Calculated properties

crystal, case, theory, remark, result
clean ruthenium (0001) surface, "reaction HfCl4 → HfCl3* + Cl* at a full inhibitor layer of p-toluidine (bound by toluidine → C7H8N* + ½ H2; 1.9 per nm²), cell footprint 1.57 nm²", r2SCAN+rVV10, "not checked against measurements; an unconfirmed saddle; the inhibitors move aside, over an unknown barrier; the top may be a constrained point on the way into the layer", "transition-state energy (relative to the separated reactants) -1.02 eV; activation barrier (from the adsorbed state) 0.12 eV; shift of the transition-state energy by the inhibitor (inhibited less uninhibited surface, each at its best site) 1.80 eV"
amorphous Al2O3 with 7.2 OH per nm², "reaction O-H* + WOCl4 → O-WOCl3* + HCl at a full inhibitor layer of (dimethylamino)trimethylsilane (bound by SiMe3(NMe2) + H* → SiC3H9* + C2H7N; 2.7 per nm²), 1.11 nm² cell", optB88-vdW//r2SCAN+rVV10, not checked against measurements; one patch of a glass that a learned potential made; the slab has a lower form, "transition-state energy (relative to the separated reactants) 0.41 eV; activation barrier (from the adsorbed state) 1.29 eV; shift of the transition-state energy by the inhibitor (inhibited less uninhibited surface, each at its best site) 1.71 eV; reaction energy (from the separated reactants to the adsorbed products) 0.15 eV; reaction energy (from the separated reactants to the separated products) 0.18 eV"
bare W(110), "reaction HfCl4 → HfCl3* + Cl* at a full inhibitor layer of imidazole (bound by imidazole → C3H3N2* + ½ H2; 6.1 per nm²), 1.48 nm² cell", rev-vdW-DF2//r2SCAN+rVV10, "not checked against measurements; the inhibitors move aside, over an unknown barrier", "transition-state energy (relative to the separated reactants) 0.71 eV; activation barrier (from the adsorbed state) 1.62 eV; shift of the transition-state energy by the inhibitor (inhibited less uninhibited surface, each at its best site) 3.33 eV; reaction energy (from the separated reactants to the adsorbed products) 0.65 eV"
a-HfO2 with a surface OH coverage of 6.7 per nm², "reaction Hf(NMe2)4 → HfC8H24N4(H)* (in which the surface's O-H bond parts, with what it took from the surface in brackets; Hf(NMe2)4 = tetrakis(dimethylamido)hafnium) at a full inhibitor layer of FC6H4NH2 (bound by FC6H4NH2 + OH* → C6H5NF* + H2O; 3.3 per nm²), less one molecule per cell,, cell footprint 1.19 nm²", HSE06-D3(BJ)//r2SCAN+rVV10, "not checked against measurements; from a constrained structure, not a true saddle; one patch of a glass that a learned potential made", transition-state energy (relative to the separated reactants) -1.17 eV
bare TiN(100), "reaction MoCl5 → MoCl4* + Cl* at a full inhibitor layer of benzoic acid (bound by PhCOOH → C7H5O2* + ½ H2; 5.6 per nm²), less one molecule per cell,, 1.78 nm² cell", rev-vdW-DF2//r2SCAN+rVV10, not checked against measurements; the top may be a constrained point on the way into the layer, "transition-state energy (relative to the separated reactants) 1.79 eV; shift of the transition-state energy by the inhibitor (inhibited less uninhibited surface, each at its best site) 6.62 eV"
clean molybdenum (110) surface, "reaction Mo(CO)6 → Mo(CO)5* + CO* at a full inhibitor layer of butanethiol (bound by BuSH → C4H9S* + ½ H2; 5.9 per nm²), less one molecule per cell,, cell footprint 1.54 nm²", optB88-vdW//r2SCAN+rVV10, "not checked against measurements; the inhibitors move aside, over an unknown barrier; the top may be a constrained point on the way into the layer; the top of the way in, as none of the reaction's own was located", "transition-state energy (relative to the separated reactants) 0.99 eV; shift of the transition-state energy by the inhibitor (inhibited less uninhibited surface, each at its best site) 5.31 eV"
OH-terminated a-MoO3 (4.1 OH/nm²) as a model for molybdenum native oxide, "reaction Ru(tmm)(CO)3 → Ru(tmm)(CO)2* + CO (Ru(tmm)(CO)3 = tricarbonyl(trimethylenemethane)ruthenium) at a full inhibitor layer of bis(dimethylamino)dimethylsilane (bound by SiMe2(NMe2)2 + H* → SiC4H12N* + C2H7N; 2.0 per nm²), less one molecule per cell,, cell footprint 1.46 nm²", rev-vdW-DF2//r2SCAN+rVV10, not checked against measurements; an unconfirmed saddle; one patch of a glass that a learned potential made, "transition-state energy (relative to the separated reactants) 1.08 eV; activation barrier (from the adsorbed state) 1.85 eV; shift of the transition-state energy by the inhibitor (inhibited less uninhibited surface, each at its best site) 0.22 eV"
bare Cu(111), "reaction Ru(C6H6)(chd) → C12H13Ru* + H* (by C-H scission; Ru(C6H6)(chd) = (benzene)(1,3-cyclohexadiene)ruthenium) at a full inhibitor layer of aniline (bound by aniline → C6H6N* + ½ H2; 5.4 per nm²), 1.48 nm² cell", optB88-vdW//r2SCAN+rVV10, "not checked against measurements; a surface atom is drawn up, over an unknown barrier; from a constrained structure, not a true saddle", "transition-state energy (relative to the separated reactants) 2.55 eV; activation barrier (from the adsorbed state) 3.16 eV; shift of the transition-state energy by the inhibitor (inhibited less uninhibited surface, each at its best site) 2.32 eV"
a-SiO2 with a surface OH coverage of 4.1 per nm², "reaction O-[C3H9Si]* + GaCl3 → O-GaCl2* + [C3H9Si]Cl at a full inhibitor layer of (dimethylamino)trimethylsilane (bound by SiMe3(NMe2) + H* → SiC3H9* + C2H7N; 2.8 per nm²), cell footprint 1.45 nm²", ωB97M-V//r2SCAN+rVV10, not checked against measurements; one patch of a glass that a learned potential made; the slab has a lower form, transition-state energy (relative to the separated reactants) 0.73 eV; activation barrier (from the adsorbed state) 1.42 eV; reaction energy (from the separated reactants to the adsorbed products) -0.07 eV; reaction energy (from the separated reactants to the separated products) 0.04 eV
"(OH + H)/Si(100)-(2×1) (1 OH and 1 H per dimer, all OH on the same side of the row)", "reaction Si-H* + Ru(tmm)(CO)3 → Si-Ru(CO)3(tmm·H)* (Ru(tmm)(CO)3 = tricarbonyl(trimethylenemethane)ruthenium) at a full inhibitor layer of (dimethylamino)trimethylsilane (bound by SiMe3(NMe2) + H* → SiC3H9* + C2H7N; 3.4 per nm²), less one molecule per cell,, cell footprint 1.18 nm²", HSE06-D3(BJ)//r2SCAN+rVV10, not checked against measurements, "transition-state energy (relative to the separated reactants) 2.30 eV; activation barrier (from the adsorbed state) 3.09 eV; shift of the transition-state energy by the inhibitor (inhibited less uninhibited surface, each at its best site) 1.22 eV; reaction energy (from the separated reactants to the adsorbed products) 0.79 eV"
"Si0.5Ge0.5(100) with Si-OH and Ge-H on every dimer, zigzagging between the two sides of the row", "reaction O-H* + MoF6 → O-MoF5* + HF, cell footprint 1.22 nm²", r2SCAN+rVV10, this method missed its lab check on barriers; one random arrangement of the alloy, transition-state energy (relative to the separated reactants) -0.44 eV
hydroxylated monoclinic ZrO2(-111) facet bearing 4.5 bridging OH groups per square nanometer, "reaction Zr(NMe2)4 → Zr(NMe2)3* + NMe2* (Zr(NMe2)4 = tetrakis(dimethylamido)zirconium) at a full inhibitor layer of butanethiol (bound by BuSH + OH* → C4H9S* + H2O; 3.0 per nm²), less one molecule per cell,, cell footprint 1.33 nm²", ωB97M-V//r2SCAN+rVV10, "not checked against measurements; a lower path may exist; the top may be a constrained point on the way into the layer; the top of the way in, as none of the reaction's own was located", "transition-state energy (relative to the separated reactants) -1.06 eV; shift of the transition-state energy by the inhibitor (inhibited less uninhibited surface, each at its best site) 0.84 eV"
"hydroxylated hexagonal La2O3(0001), with 10.0 OH per nm²", "reaction MoCl5 → MoCl4* + Cl*, 1.20 nm² cell", r2SCAN+rVV10, "this method missed its lab check on barriers; a higher saddle may lie on the way; a lower path may exist; other bonds change too; the slab has a lower form; the surface has many forms, and lower ones may exist", transition-state energy (relative to the separated reactants) -4.19 eV